First-principles data

## Co3Fe2MnSi6 (space group C2/m, #12)
PBEsol results
enthalpy of mixing ΔH_mix from the P4/mmm end members MnCoSi2 and FeCoSi2: -1.160 meV per atom
Voigt-Reuss-Hill Poisson ratio ν_VRH: 0.354
longitudinal sound velocity vl (polycrystalline): 7.138 km s⁻¹
isotropic aggregate VS: 3.397 km s⁻¹
θD^el: 522.1 K